First-principles data

| crystal | case | method | remark | result |
|---|---|---|---|---|
| the reaction H2* → 2 H* on Al/Ni-terminated NiAl(110) precovered with 7.5 Cl per nm² | 0.94 nm² cell | harmonic transition-state theory on rev-vdW-DF2 | this method missed its lab check on clean surfaces' barriers | log10 of the forward rate coefficient in s⁻¹ at 200 °C 12.9; log10 of the forward rate coefficient in s⁻¹ at 300 °C 12.9; log10 of the forward rate coefficient in s⁻¹ at 400 °C 13.0; log10 of the site-normalized backward rate constant in s⁻¹ at unit coverages, 300 °C 7.6; log10 of the unblocked reaction probability per gas-surface encounter at 300 °C (no blocking by the layer) -0.8 |
| scission of CH3C(C)CH2* into CH3C(C)CH* and H* on γ-TiAl(110) terminated by Al | - | harmonic transition-state theory on r2SCAN+rVV10//rev-vdW-DF2 | the same calculation in rev-vdW-DF2 missed its lab check on barriers; the slab's lower magnetic state isn't used | log10 of the forward rate coefficient in s⁻¹ at 200 °C 6.8; log10 of the forward rate coefficient in s⁻¹ at 300 °C 7.9; log10 of the forward rate coefficient in s⁻¹ at 400 °C 8.6; log10 of the site-normalized backward rate constant in s⁻¹ at unit coverages, 300 °C 3.1 |
| surface step CH2CCH2* + O* → CH2CCH* + OH* on the (111) face of molybdenum | - | harmonic transition-state theory on r2SCAN+rVV10//rev-vdW-DF2 | the same calculation in rev-vdW-DF2 missed its lab check on barriers | log10 of the forward rate coefficient in s⁻¹ per surface site at 200 °C, for unit coverages of the reactants 2.6; log10 of the forward rate coefficient in s⁻¹ per surface site at 300 °C, for unit coverages of the reactants 4.4; log10 of the forward rate coefficient in s⁻¹ per surface site at 400 °C, for unit coverages of the reactants 5.7; log10 of the site-normalized backward rate constant in s⁻¹ at unit coverages, 300 °C 1.8 |
| OSiO(ads) → SiO(ads) + O(ads) on Al-terminated θ-phase CuAl2(001) | - | harmonic transition-state theory on optB88-vdW//rev-vdW-DF2 | the same calculation in rev-vdW-DF2 missed its lab check on barriers; the surface itself rearranges | log10 of the forward rate coefficient in s⁻¹ at 200 °C 6.2; log10 of the forward rate coefficient in s⁻¹ at 300 °C 7.4; log10 of the forward rate coefficient in s⁻¹ at 400 °C 8.3 |